Simulation summary

PBEsol+U+V (U and V by linear response) predicts that hexagonal MoCl3 (space group P63/mcm, no. 193) (element: Mo) has a largest magnetic moment on any atom calculated with PBEsol+U+V of 2.05 μB.
DFT (PBE) predicts that cubic WMn2Si (space group Fm-3m, no. 225) has a total magnetic moment per atom of 0.00 μ_B/atom.
r2SCANh predicts that HfSnO4 (space group I41/a) has a calculated minimum vertical gap between the valence and conduction bands of 4.80 eV, a volumetric mass density of 8.90 g/cc and a decomposition energy ΔEd (compound minus competing phases) of 89 meV per atom.
r2SCAN meta-GGA gives Na5GaS4 (space group P-421c) a volume per atom of 24.6 Å³ per atom.
HSE06+D3 gives rhombohedral Th2CTe2 (space group R-3m, no. 166) a volumetric mass density of 9.08 g/cc.
DFT (PBE) gives orthorhombic In2AgPtMg2 (space group F222, no. 22) a total magnetic moment per atom of 0.00 μ_B/atom.
HSEsol gives monoclinic AuPd2CsSe4 (space group C2/m, no. 12) a volume per atom of 29.6 Å³ per atom.
G₀W₀@r2SCAN gives monoclinic PdCs2Se4 (space group C2/m, no. 12) (start: r²SCAN) a minimum direct G0W0 band gap (r2SCAN starting point) of 1.77 eV and a smallest vertical gap minus band gap by single-shot GW on r2SCAN orbitals of 0.12 eV.